interstitial F in amorphous Ga2O3, charge -1, as a fluoride ion, with F bonded to Ga at 2.05 Å, Ga at 2.05 Å; r2SCAN (remark: a learned potential made the glass); highest harmonic wavenumber of the defect's atoms, with the host held: 366 cm-1; Bader charge of that F: -0.81 e
the aqueous cleavage of the Si-O bond of Si(OH)2F-OSi(OH)3 (a cluster model of SiO2) by F⁻, 3 further explicit waters, etchant at 1 mol/L, associative path; PBE0-D3(BJ)/SMD//B3LYP-D4 (remark: this method missed its lab check); Gibbs energy of the reactant complex relative to the separated reactants (25 °C): -16.9 kJ/mol; Gibbs energy of the first transition state relative to the separated reactants (Si-F forms, 25 °C): 13.1 kJ/mol; Gibbs energy of the intermediate relative to the separated reactants (adduct, 25 °C): -9.3 kJ/mol; Gibbs energy of the second transition state relative to the separated reactants (Si-O breaks, 25 °C): 51.1 kJ/mol; Gibbs energy of the product complex relative to the separated reactants (25 °C): 1.0 kJ/mol
Cl-doped SnO₂ (P42/mnm, 2.08% of O sites substituted, 1.1×10²¹ cm⁻³), periodically repeated neutral impurities of C_2v symmetry, r2SCAN lattice of the pure host, spin-orbit coupling not included; HSE06 on r2SCAN geometries (remark: not checked against measurements; another form is close in energy, and other methods may prefer it); Fermi level above the conduction band edge (undoped host with as many electrons in rigid bands): 1.317 eV; density of states at the Fermi level (undoped host with as many electrons in rigid bands): 1.7e+21 per eV per cm³
stack of two identically oriented MoSe₂ monolayers gliding from the AbA BcB to the AbA CaC arrangement, out-of-plane pressure of 0.5 GPa, stacking labeled bottom to top, anions in uppercase; r2SCAN+rVV10 (remark: not checked against measurements); lattice constant (fixed at the lone layer's): 3.302 Å; change in the electrostatic potential step (vacuum above minus below): 110.4 mV; switchable 2D polarization (half the magnitude of the change in the vertical dipole per area): 0.489 pC/m; sliding barrier: 18.21 meV per unit cell; sliding barrier per area: 1.928 meV/Å²; peak interlayer shear stress: 508 MPa